{"formula": "Mo2 P4 Ta1 W1", "sg": "No. 25", "case": "B substituting for P (B_P) (next to 2 Mo and 4 Ta), 25% B", "xc": "WC", "density of states within about 0.4 eV of the Fermi level [states/eV per atom]": 0.405}
{"formula": "HfZr2Ti5N4", "sg": "Amm2", "xc": "PBEsol", "density of states within about 0.4 eV of the Fermi level [states/eV per atom]": 0.516, "energy of mixing from Zr3Ti5N4 and Hf3Ti5N4 in the Amm2 structure [meV/atom]": 0.120}
{"formula": "Al9 Nb2 Ta1 Ti4", "sg": "No. 47", "xc": "PBE", "density of states within about 0.4 eV of the Fermi level [states/eV per atom]": 0.609}
{"formula": "AlB2-type niobium diboride", "sg": "No. 191", "case": "Hf substituting for Nb (Hf_Nb), under +1.2% of biaxial strain in the (0001) plane, 1 in 8", "xc": "LDA", "density of states within about 0.4 eV of the Fermi level [states/eV per atom]": 0.311}
{"formula": "L12 YIn3", "case": "neutral In vacancy (V_In), 32-atom cell", "xc": "PBE", "remark": "doubtful", "density of states within about 0.4 eV of the Fermi level [states/eV per atom]": 0.457}
{"formula": "B2 YZn", "case": "Hg substituting for Zn (Hg_Zn), 1 in 16", "xc": "optB88-vdW", "density of states within about 0.4 eV of the Fermi level [states/eV per atom]": 0.912}
{"formula": "La1 Pt5", "sg": "No. 191", "xc": "SCAN", "density of states within about 0.4 eV of the Fermi level [states/eV per atom]": 0.597}
{"formula": "B2 Co3 Sc1", "sg": "No. 191", "xc": "rSCAN", "density of states within about 0.4 eV of the Fermi level [states/eV per atom]": 0.520}
{"formula": "lautite (CuAsS)", "sg": "Pnma", "xc": "r2SCAN", "density of states within about 0.4 eV of the Fermi level [states/eV per atom]": 0.079}
{"formula": "Pt2 S1 Se2 Te1", "sg": "No. 156", "xc": "optB88-vdW", "density of states within about 0.4 eV of the Fermi level [states/eV per atom]": 0.255}
{"formula": "Co1 Li2 Mn1 P2", "sg": "No. 115", "case": "Zn substituting for Co (Zn_Co), 1 in 8", "xc": "r2SCAN", "density of states within about 0.4 eV of the Fermi level [states/eV per atom]": 0.410}
{"formula": "Co1 Si3 Th1", "sg": "No. 107", "case": "neutral Th-on-Co antisite (Th_Co), 25-atom cell", "xc": "r2SCAN", "density of states within about 0.4 eV of the Fermi level [states/eV per atom]": 0.509}
{"formula": "ZrTiGe2Si2", "sg": "C2", "case": "As substituting for Si (14-fold site), 1 in 12", "xc": "r2SCAN", "density of states within about 0.4 eV of the Fermi level [states/eV per atom]": 0.313}
{"formula": "C4 Hf3 Ti1", "sg": "No. 221", "case": "Si substituting for C (Si_C) (next to 4 Hf and 2 Ti), 1 in 16", "xc": "r2SCAN", "density of states within about 0.4 eV of the Fermi level [states/eV per atom]": 0.141}
{"formula": "C3 Nb1 Ta1 Ti1", "sg": "No. 107", "case": "neutral C vacancy (V_C) (next to 1 Nb, 1 Ta and 4 Ti), 30-atom cell", "xc": "LDA", "density of states within about 0.4 eV of the Fermi level [states/eV per atom]": 0.327}
{"formula": "Co3 Ni1 Si8", "sg": "No. 221", "case": "Ru substituting for Ni (Ru_Ni), 1 in 4", "xc": "PBE", "density of states within about 0.4 eV of the Fermi level [states/eV per atom]": 0.327}